Computed values

Formula & Space group & Method & Spectral reflectance at 589 nm [%] & Index of refraction at 589 nm & k (589 nm) & Index of refraction at 193 nm & k (193 nm) \\
\hline
Si2S3 & P-31m & rev-vdW-DF2 & 30.83 & 3.431 & 0.454 & 2.120 & 2.610 \\
Ti3NbAl12 & Im-3m & LAK & 43.73 & 2.962 & 2.315 & 1.521 & 3.199 \\